Computed values

MACE-MPA-0 (machine-learned potential) run on rhombohedral Cd3Zn2SSe4 (R3m) finished: lowest zone-center optical phonon frequency (negative if imaginary) = 24.78 cm⁻¹
DFT (PBEsol) run on orthorhombic RhCu5 (Cmmm) finished: electronic density of states near the Fermi level (within about 0.2 eV) = 0.506 states/eV per atom, polycrystalline shear modulus in the Voigt-Reuss-Hill approximation = 56.71 GPa, Hill Young's modulus E_H = 154.4 GPa, isotropic Poisson ratio (VRH) = 0.361, polycrystalline P-wave velocity = 5.135 km/s, transverse acoustic velocity v_T in polycrystalline form = 2.394 km/s
DFT (r2SCAN) run on oP10-iron tetraboride, ε_[010] = +1%, uniaxial finished: longest center-to-vertex distance in the Fe coordination polyhedron = 2.231 Å, average Poisson strain = -0.259 %
sX-LDA run on cubic PbTiSe3 (Pm-3m) finished: theoretical band-gap energy = 0.00 eV
MACE-MPA-0 (machine-learned potential) run on orthorhombic Mn5Ir (Cmmm) finished: polycrystalline shear modulus in the Voigt-Reuss-Hill approximation = 96.58 GPa, Hill Young's modulus E_H = 239.2 GPa, isotropic Poisson ratio (VRH) = 0.238, polycrystalline P-wave velocity = 5.093 km/s, transverse acoustic velocity v_T in polycrystalline form = 2.985 km/s, Debye temperature (elastic) = 431.3 K
DFT (PBEsol) run on orthorhombic Fe3PtPd2Ni2 (Amm2), (010) biaxial strain, ε = +1% finished: electronic density of states near the Fermi level (within about 0.2 eV) = 0.840 states/eV per atom, spin polarization near the Fermi level = -62.48 %, largest local magnetic moment (spin contribution) = 2.990 μB
DFT (PBEsol) run on LaHfSbO6 (P312), +1% biaxial strain in the (11-20) plane finished: mean atomic volume = 14.4 Å3/atom
DFT (PBEsol) run on Pd4GeSi (P4/mmm) finished: formation energy from the elements = -0.56 eV atom⁻¹
DFT (r2SCAN) run on orthorhombic TiNbAl6 (Cmme), P = 8 GPa finished: theoretical band-gap energy = 0.00 eV
DFT (r2SCAN) run on monoclinic Fe4Pt3Ag2 (C2/m) (remark: doubtful: it includes the strain energy of another functional's geometry) finished: formation energy from the elements = -0.03 eV atom⁻¹
hybrid DFT (HSE06) run on trigonal LiRhSe2 (P-3m1), P = 16 GPa finished: theoretical band-gap energy = 0.63 eV
optB88-vdW run on TiMnTe4 (C2/m), at 6 GPa finished: magnetic moment per atom = 0.51 μB/atom